Calculated properties

With HISS, we obtain for vacant O site in amorphous InGaZnO₄ (270 K/ps quench) (realization no. 5 of the 168-atom cell, electron chemical potential at the CBM, atomic reference ½O₂) (remark: a learned potential made the glass; not checked against measurements; corrected for the glass's own relaxation) a formation energy of the most favorable site in the +2 charge state of 3.63 eV.

Calculations on MoO2Cl2 adsorbed on a full inhibitor layer of butylphosphonic acid (bound by BuPO3H2 + OH* → PC4H10O3* + H2O; 3.3 per nm²) on amorphous HfO2 with 6.7 OH per nm² (1.19 nm² cell, gas at 10 Pa) with transition-state theory on ωB97M-V//r2SCAN+rVV10 (remark: not checked against measurements; one patch of a glass that a learned potential made; the reference layer relaxed to a lower form; with estimated vibrations) yield a log10 of the equilibrium fractional coverage by the intact molecule at 400 °C, ignoring reactions of -8.0.

With rev-vdW-DF2//r2SCAN+rVV10, we obtain for the reaction Hthd → thd* + H* (by O-H scission, opening one of the surface's Si-O bonds; Hthd = 2,2,6,6-tetramethyl-3,5-heptanedione (enol)) on amorphous SiO₂ with 4.1 OH/nm² (1.45 nm² supercell) (remark: r2SCAN+rVV10 missed its lab check on barriers; one patch of a glass that a learned potential made; the slab has a lower form) an activation barrier relative to the adsorbed state of 1.42 eV and a ΔETS (vs. separated reactants) of 0.26 eV.

With r2SCAN, we obtain for V_O near the SiO₂/Si(110) interface (4.7 Å into the a-SiO₂ layer from interface 2, bonded to 2 Si, EF at EV(Si), reference: O₂ molecules) (remark: one site in one model; not checked against measurements) a formation energy for a defect charge of +2 of 7.65 eV, a formation energy for a defect charge of +1 of 7.87 eV and a formation energy for a defect charge of 0 of 5.24 eV.

Calculations on the clean Ru(0001) surface after uptake of 23.8 F atoms/nm² (0.76 nm² surface cell) with r2SCAN+rVV10 (remark: a rebuilt layer, which a real surface needn't reach; from a provisional projection) yield a mean ICOHP per F–Ru bond, added F with 2 Ru neighbours of -2.36 eV and an average F–Ru ICOBI of added F atoms coordinated to 2 Ru of 0.27.

With HSE06 + one-dimensional multiphonon theory, we obtain for a Se(Si)-V(Si) pair in Si (silicon) (net spin moment: 1 μB for charge +1, 2 μB for charge 0) (remark: the spin is unsure; the carrier changes its orbital on the way; from an extrapolated curve; such values missed their lab check badly, and real capture can be far faster) a direct multiphonon-emission cross section for valence-band hole capture at room temperature, q = 0 of 2.5e-16 cm², a direct multiphonon-emission cross section for valence-band hole capture at 150 K, q = 0 of 1.8e-17 cm², a direct multiphonon-emission cross section for valence-band hole capture at 450 K, q = 0 of 7.8e-16 cm², a hole capture coefficient Cp at room temperature by direct multiphonon capture, initial charge state 0 of 3.9e-09 cm³/s and an Ea of the hole-capture cross-section σp(T) around 300 K (initial charge state q = 0) of 0.08 eV.

Calculations on the transition state of sulfur in-diffusion at the (111) surface of rhodium (1.8 × 10¹⁴ S atoms/cm², between the preferred adsorption site and the preferred site up to 2.15 Å below the surface) with rev-vdW-DF2 (remark: the saddle leads to a state with a displaced host atom) yield a max. host atom displacement of 1.76 angstrom and an elastic strain energy stored in the host lattice of 3.07 eV.

With RPBE on rescaled r2SCAN geometries, we obtain for a freestanding 0.67 nm (110) film of Mo (molybdenum) [Im3̄m, #229] (slab of 3 atomic layers, ordered N adlayer (7.1 atoms/nm²) on the top surface) a Fermi-level DOS normalized per conductor atom of 0.761 states/(eV atom).

With rev-vdW-DF2 with HSE06 band edges, we obtain for Y(Si) in 4H-silicon carbide (site 2a, first shell 4 × C at 1.88 Å on average, μi = μi(elemental)) (remark: not converged with the cell's size; not checked against measurements) a defect formation energy with EF halfway between the VBM and CBM of 3.51 eV and a most stable charge state with the Fermi level at midgap of -1 e.

With harmonic transition-state theory on rev-vdW-DF2, we obtain for Ta–F bond scission of TaF* to Ta* + F* over the Al termination of Al₃Ta(110) (remark: this method missed its lab check on barriers) a log10 of the forward rate coefficient in s⁻¹ at 200 °C of 2.5, a log10 of the forward rate coefficient in s⁻¹ at 300 °C of 4.2, a log10 of the forward rate coefficient in s⁻¹ at 400 °C of 5.5 and a log10 of the site-normalized backward rate constant in s⁻¹ at unit coverages, 300 °C of 10.2.

With PW6B95-D3(BJ)//ωB97X-D3(BJ), we obtain for the gas-phase oxidative addition Co(CO)3 + NH3 → CoH(NH2)(CO)3 (remark: the same calculation in ωB97M-V missed its lab check on activation energies) an enthalpy of the doublet transition state relative to the separated reactants at 298 K of 98.9 kJ/mol.